Task: estimate the HSE06-D3(BJ)//r2SCAN+rVV10 result for the reaction Si-H* + InCp → Si-In* + CpH (ligand exchange on a hydrogen-ended surface) on Si(100)-2×1 fully terminated by H–Si–Si–H dimers (slab area 1.18 nm² per cell) (remark: not checked against measurements).
Answer: adsorption energy before reaction (negative if bound) -0.43 eV, reaction energy (from the separated reactants to the separated products) 0.48 eV, reaction energy (from the separated reactants to the adsorbed products, before desorption) -0.05 eV and desorption energy of the gaseous product 0.53 eV

Q: What does RPBE//rev-vdW-DF2 give for Ir(100) with adsorbed CH2CH2C(O)CHCCCH (remark: the same calculation in rev-vdW-DF2 missed its lab check)?
A: The formation energy (against CH4(g), H2O(g) and H2(g)) is 9.22 eV.

Task: estimate the DFT-r2SCAN result for N on Si's site with added H near the interface of nitrided SiO2 on 4H-SiC(11-20) (interface 1, 2.3 Å inside the 4H-SiC) (remark: one site in one model; the passivant doesn't stay bonded at the defect; this method missed its lab check).
Answer: C-H bond length (charge state 0) 1.062 Å, harmonic C-H stretch wavenumber (charge state 0) 3274 cm-1, anharmonic C-H stretch wavenumber (charge state 0) 3107 cm-1, harmonic C-D stretch wavenumber (charge state 0) 2404 cm-1 and anharmonic C-D stretch wavenumber (charge state 0) 2314 cm-1

Q: What does DD-RSH-CAM give for Hf on Si's site in ZrSiO4 (I41/amd) (remark: this charge state isn't settled)?
A: The distance from the Hf atom to its nearest neighbour, O (charge +3) is 1.91 Å, the displacement of the Hf atom from the lattice site (charge +3) is 1.47 Å, the distance from the Hf atom to its nearest neighbour, O (charge 0) is 1.89 Å and the displacement of the Hf atom from the lattice site (charge 0) is 0.00 Å.

Q: What does PBEsol (partly with r2SCAN force constants) + T-matrix and Boltzmann transport give for a nickel-for-hafnium substitution in m-HfO2 (charge state -2, 2 unpaired electrons, free-carrier scattering neglected, defect concentration 1 × 10²⁰ cm⁻³) (remark: the same calculation in r2SCAN missed its lab check on dopants that give free carriers; the defect's scattering is probably a little low; leaves out scattering by the defect's spin or reorientation; the host's anharmonic force constants fit less well than usual)?
A: The mean phonon-defect scattering rate (1.5 THz) is 7.4 ns⁻¹, the mean phonon-defect scattering rate (2 THz) is 28 ns⁻¹, the mean phonon-defect scattering rate (3 THz) is 69 ns⁻¹, the mean phonon-defect scattering rate (4 THz) is 71 ns⁻¹, the mean phonon-defect scattering rate (6 THz) is 66 ns⁻¹ and the mean phonon-defect scattering rate (8 THz) is 75 ns⁻¹.

Q: What does HISS give for C-on-O substitutional defect near the amorphous SiO2/amorphous InGaZnO4 heterointerface (depth in a-InGaZnO4 = 6.4 Å, relative to interface 2) (remark: one site in one model; the glass itself may hold the carrier; includes a wider rearrangement of the stack; an unsure charge correction; its depth differs with its charge; the same calculation in HSE06 missed its lab check)?
A: The transition level above valence band of amorphous InGaZnO4 (+6/+4) is 2.78 eV.

Task: estimate the LDA on r2SCAN+rVV10 geometries result for W in place of Hf at the 180° domain wall on (010) in polar orthorhombic (Pca21) Hf0.5Zr0.5O2 (with the tetragonal pattern kept and the polar layers in register, cations ordered in planes that alternate along c, charge +2, defect at (0, 0, 0) of the non-polar parent's cell, one defect per 53 Å² of wall, wall moving with oxygen staying in its cation tetrahedron) (remark: not checked against measurements; the wall slides freely from some places; uncorrected for its images' field, which can attract the wall; may be far too low, as this method favours a form midway through the step).
Answer: barrier for the wall to step through the defect (easier direction) 0.398 eV and barrier for the wall to step through the defect (harder direction) 0.568 eV

Task: estimate the PBEsol on HSE06 geometries result for Au on In's site in zinc-blende InP (F-43m) (charge +1, spin 3/2, about Td symmetry, nucleus: P with 1 Au at 2.45 Å and 3 In at 2.58 Å, 2.45 Å from the atom with the most spin, mean of 4 alike) (remark: the ground state is unsure; a mean over unlike nuclei or directions; not a gapped ground state in this method).
Answer: net spin on the atom (in its Voronoi cell) 0.267 electrons

Q: What does PBE0-D3(BJ) on r2SCAN+rVV10 geometries give for the reaction As-As + HF → As-F + H-As of one molecule with one As-As bond in amorphous phase of As2Se3 (representative site, As–As bond 2.51 Å, attacked As bound to 2 Se and 1 As, leaving As bound to 2 Se and 1 As at 94° and 101° to the bond) (remark: a learned potential made the glass; the highest of 3 saddles; a higher saddle may lie on the way)?
A: The calculated gap of the cell at Γ (at the transition state) is 2.47 eV.

Task: estimate the DFT-r2SCAN result for an O atom (of a hydroxyl; neighbours Ga at 1.98 Å (which has 4 O), Zn at 2.25 Å (5 O), In at 2.29 Å (6 O); H at 0.975 Å; 0.97 Å from the defect) at interstitial H (charge +1; as a hydroxyl; nearest metals Ga at 2.4 Å, Zn at 2.6 Å, Zn at 2.7 Å, In at 2.7 Å and Ga at 3.0 Å) in amorphous In-Ga-Zn oxide (In:Ga:Zn = 2:1:3) (remark: not checked against measurements; a learned potential made the glass; without the cell's charged background, about 0.2 eV higher per unit of positive charge; with the core hole its sign may differ).
Answer: initial-state O 1s binding-energy shift (relative to its element's mean in the defect-free film) 1.10 eV and initial-state O 1s binding-energy shift (relative to the same atom without the defect) 1.20 eV

Task: estimate the transition-state theory on RPBE//r2SCAN+rVV10 result for the etch step (*CH2)SiF(CH3)2 + HCl(g) → *CH3 + SiClF(CH3)2(g) (HCl breaking the last Si-C back bond) on OH-terminated SiO2(101) (α-cristobalite, single silanols, 4.9 OH nm⁻²) (supercell cross-section 1.63 nm²) (remark: r2SCAN+rVV10 missed its lab check on barriers).
Answer: log10 of the rate of crossing the barrier in s⁻¹ (from the gas at 1 Torr, per free site, 25 °C) -27.3, log10 of the rate of crossing the barrier in s⁻¹ (from the gas at 1 Torr, per free site, 250 °C) -14.6 and log10 of the rate of crossing the barrier in s⁻¹ (from the gas at 1 Torr, per free site, 600 °C) -7.7

Q: What does r2SCAN+rVV10//rev-vdW-DF2 give for the reaction Hf(cyclo[CCHCHCHCH])(Cp)* → Hf(Cp)* + cyclo[CCHCHCHCH]* on Hf/N-terminated HfN(100) (remark: this method puts whole depositions too far uphill)?
A: The reaction energy (each species adsorbed separately) is 1.05 eV.

Q: What does HSE06-D3(BJ)//r2SCAN+rVV10 give for the reaction O-H* + Si2Cl6 → O-Si(SiCl3)Cl2* + HCl (first ligand exchange; SiCl3 = trichlorosilyl) on hydroxylated anatase-phase TiO2 (001), terminal OH site density 4.7 per nm² (periodic surface cell, 1.28 nm²) (remark: not checked against measurements; a more strongly bound state lies off this path)?
A: The adsorption energy before reaction (negative if bound) is -0.80 eV.

Task: estimate the DFT-HSE06 result for a cobalt-for-magnesium substitution in ordered Mg0.5Zn0.5O (Pmc21, No. 26) (ordered phase of the alloy) (remark: this method missed its lab check on levels).
Answer: emission width at 300 K (electron capture at charge +1) 0.68 eV

Task: estimate the PBEsol on HSE06 geometries result for the complex formed by a strontium-for-hafnium substitution and a fluorine-for-oxygen substitution in ordered Hf0.5Zr0.5O2 (Pc, No. 7) (polar orthorhombic phase, Hf and Zr in alternate (001) planes, charge 0, spin 1/2, on the O site with 2 Hf and 1 Zr at a mean 2.11 Å, about C1 symmetry, nucleus: O with 2 Hf at 2.05 to 2.13 Å and 1 Zr at 2.17 Å, 2.71 Å from the atom with the most spin) (remark: this charge is never the stable one; the defect's images may have set the spin's place).
Answer: isotropic ¹⁷O hyperfine coupling a -4.21 MHz, axial ¹⁷O hyperfine coupling b (A∥ = a + 2b) -8.98 MHz, quadrupole coupling eQVzz/h of ¹⁷O 0.73 MHz and net spin on the atom (in its Voronoi cell) 0.057 electrons

Task: estimate the HISS result for Ga-on-Hf substitutional defect near the amorphous HfO2/amorphous InGa3Zn2O8 heterointerface (5.8 Å into the amorphous HfO2 from interface 2, at a site bonded to 7 O, Fermi level at the VBM of amorphous InGa3Zn2O8, against α-Ga and hcp Hf) (remark: one site in one model; a hybrid's energy for a metal is a doubtful reference; not checked against measurements).
Answer: formation energy (charge +1) 5.60 eV and formation energy (charge 0) 8.07 eV

Q: What does rev-vdW-DF2//r2SCAN+rVV10 give for the ligand transfer F* + Hhfac → hfac* + HF, which hands hfac to a top Sn atom (originally bonded to 6 F) on SnF4(001) (1.65 nm² cell) (remark: r2SCAN+rVV10 missed its lab check on barriers; a higher saddle may lie on the way; a more strongly bound state lies off this path)?
A: The overall barrier (largest rise from any state to a later one, desorption included) is 0.78 eV.

Q: What does G₀W₀@r2SCAN + r2SCAN relaxation energies give for an iridium-for-tantalum substitution in tantalum nitride (Ta3N5) (Cmcm, No. 63) (site 8f (6 × N, mean bond length 2.09 Å)) (remark: spin-orbit coupling matters here, and is left out; less sure for a partly filled d or f shell; a charge may not be stable; not converged with the cell's size; not checked against measurements)?
A: The transition level above valence band (+1/0) is 0.74 eV and the transition level above valence band (0/-1) is 0.87 eV.

Q: What does DFT-PBEsol give for the band of the O-H stretch of hydrogen-bonded OH bonded to two Al (one mode per cell) at the reacting site after the step O-SiMe3* + Al2Me6 → O-Al2Me5* + SiMe4 (earlier: SiMe3(NMe2) binds at O-H and loses NMe2 as HNMe2) on hydroxylated alpha-Al2O3 (0001) carrying 15.3 × 10¹⁴ bridging OH/cm² (supercell cross-section 1.4 nm²) (remark: not checked against measurements; the product may have lower forms)?
A: The infrared intensity (per cell, field normal to the surface) is 210 km/mol.

Task: estimate the RPBE on r2SCAN geometries result for a recoiling F atom in AlF3 (α-AlF3 structure, bonded to 2 Al, 176-atom cell at 0 K, kicked along [-0.74 -0.26 1 0.58], 97° from pointing at a bonded neighbour, on a line that passes 0.1 Å from the F atom 2.9 Å ahead, one trajectory after a recoil of 24.8 eV) (remark: not checked against measurements).
Answer: potential energy over the perfect crystal's (at the trajectory's highest frame) 15.96 eV

Task: estimate the DFT-PBEsol result for the band of the symmetric C-H stretch of CH3 bonded to Si (3 modes per cell) at the reacting site before the step SiMe3* → SiMe2* + Me* (earlier: SiMe3(NMe2) dissociates at its bond to NMe2) on bare Al(111) (1.1 nm² cell).
Answer: mean length of the stretching bonds 1.106 Å

Task: estimate the DFT-r2SCAN result for an O atom (bonded to 2 Ga and 1 Zn; 3.64 Å from the defect) at interstitial H (charge -1; as H on metal; nearest metals Zn at 1.7 Å, Zn at 1.7 Å, Ga at 2.6 Å, Ga at 3.0 Å and Zn at 3.6 Å) in a-In–Ga–Zn–O with cation ratio In:Ga:Zn = 1:3:2 (remark: such values missed their lab check; a learned potential made the glass; usually not the lowest form at this charge).
Answer: quadrupole coupling C_Q of ¹⁷O 4.98 MHz and field-gradient asymmetry η 0.55

Q: What does r2SCAN+rVV10 give for a free-standing (001) slab of antipolar orthorhombic (Pbca) ZrO2 with 6 cation layers (a × b × c = 10.1 × 5.3 × 5.1 Å for indexing, unterminated, 1 Al_Zr and 1 H_i in a 53 Å² surface cell, dopants in the sub-surface cation layer) (remark: not checked against measurements; includes a lasting rearrangement of the host)?
A: The solution energy (taking up corundum and H2O and giving off monoclinic ZrO2) is -0.194 eV per Al and the change on doping in the vacuum-level step (face near the dopants minus far face) is 1.20 eV.

Q: What does transition-state theory with Eckart tunneling on PBE0-D3(BJ)//ωB97X-D3(BJ) give for the bimolecular gas-phase exchange WBr5 + BCl3 → WBr4Cl + BBrCl2 (remark: not checked against measurements; strong spin-orbit coupling is left out)?
A: The log10 of the rate constant in cm³ molecule⁻¹ s⁻¹ (100 °C, high-pressure limit) is -17.7, the log10 of the rate constant in cm³ molecule⁻¹ s⁻¹ (200 °C, high-pressure limit) is -17.3, the log10 of the rate constant in cm³ molecule⁻¹ s⁻¹ (300 °C, high-pressure limit) is -16.9 and the log10 of the rate constant in cm³ molecule⁻¹ s⁻¹ (400 °C, high-pressure limit) is -16.7.